r2SCAN meta-GGA gives Pt2Ge in P63/mmc, hexagonal a density of states within about 0.2 eV of the Fermi level of 0.442 states/eV per atom.